{"formula": "Be8Ge15N32WZn8", "sg": "P-4, No. 81", "xc": "B3LYP", "calculated band gap [eV]": 1.2}
{"formula": "orthorhombic Bi2Se3", "sg": "Pnma", "xc": "an optimally tuned hybrid with spin-orbit coupling", "calculated band gap [eV]": 0.8, "lab value": "Bi2Se3 (tetradymite, R-3m): band gap 0.27 eV (298 K)"}
{"formula": "Ba10Zr4TiS20", "sg": "I4/m", "xc": "vdW-DF3-opt2", "calculated band gap [eV]": 0.4}
{"formula": "O12Te2Ti3", "sg": "R-3, No. 148", "xc": "HSE06", "calculated band gap [eV]": 4.6}
{"formula": "NaScTe", "sg": "I4/mmm, No. 139", "xc": "PBEsol", "calculated band gap [eV]": 0.0}
{"formula": "ClGaTe", "sg": "Pca21, No. 29", "xc": "HSE06+D3", "calculated band gap [eV]": 3.3}
{"formula": "IrPRh", "sg": "Fm-3m, No. 225", "xc": "r²SCAN", "calculated band gap [eV]": 0.0}